First-principles data

Task: estimate the SevenNet-0 (machine-learned potential) result for monoclinic Sr5CaAg4Zn2 in C2/m, No. 12 (P = 8 GPa) (remark: without LO-TO splitting).
Answer: highest zone-center phonon 175 cm-1